First-principles data

[rev-vdW-DF2] Ti(CH3)Cl3 adsorbed on Si-terminated C54-TiSi2(111) precovered with 17.6 H per nm², 1.36 nm² cell (remark: the layer has a lower arrangement that the search missed; the search may have missed a lower arrangement of the layer; may include a further rebuilding of the surface; a rough estimate, and no saddle; the path's top lies elsewhere): energy cost of forcing the molecule through the layer, with respect to the gas = 0.16 eV
[optB88-vdW//rev-vdW-DF2] N2O on the (0001) face of ruthenium precovered by N,N′-dimethylacetamidinate at 3.1 per nm², 1.59 nm² cell, Me-amd: N,N'-dimethylacetamidinate (remark: a rough estimate, and no saddle): energy cost of forcing the molecule through the layer, with respect to the gas = 0.26 eV
[r2SCAN+rVV10//rev-vdW-DF2] SiH2Cl2 on the Co/Si-terminated (100) surface of CoSi at an initial Cl coverage of 8.5 atoms nm⁻², slab cell with a surface area of 1.17 nm² (remark: the slab's lower magnetic state isn't used; a rough estimate, and no saddle): energy cost of forcing the molecule through the layer, with respect to the gas = 0.77 eV
[rev-vdW-DF2] SiH3CH3 adsorbed on Ru/Si-terminated CsCl-type RuSi(110) precovered with 8.2 CH3 per nm², slab cell with a surface area of 0.97 nm² (remark: a rough estimate, and no saddle; the path's top lies elsewhere): energy cost of forcing the molecule through the layer, with respect to the gas = 0.45 eV